Computed values

Nb₄InC₂ (Cmcm, orthorhombic) by RPBE → hydrogen adsorption energy calculated with the RPBE functional -0.93 eV
Si₂₄TeSe₄₇ (P1, triclinic), (2̄11) surface by r²SCAN+rVV10 → specific surface energy 0.14 J/m2
Ag₂ZnSiTeS₃ (Cm, monoclinic), (110) surface by r²SCAN+rVV10 (remark: from the mean of two faces 0.7 eV apart; about 0.6 eV more on a face of like energy) → electron affinity (semilocal DFT) 4.27 eV, semilocal ionisation potential IP = E_vac − E_V 5.30 eV
Ba2Bi2O5 (P21/c) by r2SCAN → crystal density 7.56 g/cm3, decomposition energy ΔE_d (compound minus competing phases) -21 meV/atom, energy of cohesion 4.63 eV/atom
Sb₂Se₂S (R3̄m, rhombohedral), Sb-site Si (SiSb) by a hydrogen-like model (on r²SCAN+rVV10's band mass) (remark: a hydrogen-like estimate) → donor ionization energy 0.00 eV, deepest defect level measured from the nearest band edge 0.00 eV
CaRh₃Ga₂ (P6/mmm, hexagonal), (112̄1) surface, sites: 1 by RPA, on RPBE's structures → H adsorption energy (RPA) -0.61 eV
AlS (R-3m) by HSE06 → calculated min. direct gap 3.26 eV
SrLa₄Pt₄ (I4/m, tetragonal), (110) surface by r2SCAN → specific surface energy 0.71 J/m2
ordered Sr₀.₂₅Ca₀.₇₅O (Pm3̄m, cubic), (110) surface by the study of adsorption in HSE06+D4 (starting from r²SCAN's structures) → F* adsorption energy ΔE_ads (hybrid DFT, HSE06+D4) 0.201 eV
TbIrGa₃ (Pnma, orthorhombic), (103) surface by r2SCAN → E_vac − E_F 3.68 eV
Ga₅As₃Te₃ (Pmm2, orthorhombic) by HSE06 → calculated min. direct gap 0.36 eV, calculated energy gap including spin-orbit interaction 0.34 eV
wurtz-kesterite Li₂ZnSnSe₄ by DD-r²SCANH with spin-orbit coupling → DD-r2SCANH minimum direct gap minus fundamental gap 0.00 eV
CsBi₅Te₈ (C2/m, monoclinic) by HSE06 → calculated VBM–CBM gap 1.19 eV
NiPdAl2 (P4/mmm) by r2SCAN → charge-current spin polarization P_j (majority spin positive) 0.00 %, smallest principal value of the plasma frequency tensor 7.15 eV, ħω_p (largest principal component) 7.45 eV, ρλ product 8.3 10⁻¹⁶ Ω m², ρλ along the best axis 8.1 10⁻¹⁶ Ω m², resistivity × electron MFP, worst axis 8.7 10⁻¹⁶ Ω m²
Ca4RhZn (C2/c) by r2SCAN → surface energy of the most stable facet and termination 0.45 J/m2, work function ϕ of the energetically favoured termination of the easiest-to-form crystal face 2.72 eV
MgCu4Sn (F-43m) by r2SCAN → volume per atom 14.2 Å3/atom